Q: What does r²SCAN give for RbAu in Fm-3m?
A: The total magnetic moment per atom is 0.00 Bohr magnetons per atom.